First-principles data

rVV10 run on TiIrZn2 [P2_1/m, no. 11], (100) surface, thickness t = 9.9 Å finished: work function = 4.67 eV
DFT-HSE06 run on TaSn2 [P6_422, no. 181], (0001) surface, thickness t = 9.8 Å finished: work function = 4.31 eV
DFT-PBEsol run on LaIr2In2 [I4/mmm, no. 139], (100) surface, thickness t = 8.6 Å finished: work function = 4.05 eV
DFT-r2SCAN run on ScCr2Te4 [C2/m, no. 12], (110) surface, thickness t = 11.3 Å finished: work function = 4.86 eV
DFT-PBEsol run on SrAu2Cu [R-3m, no. 166], (10-10) surface, thickness t = 6.4 Å finished: work function = 3.79 eV
v2-sregTM run on TiV2WN2 [Imm2], (010) surface, 4.2 Å film finished: work function = 3.76 eV
DFT-HSE06 run on TiNiCuAl, thin film exposing the (110) face, ~8 Å thick, outermost Al replaced by Pt finished: work function = 4.70 eV
DFT-HSE06 run on GdPdTl [P-62m], (10-10) surface, 6.7 Å film finished: work function = 3.39 eV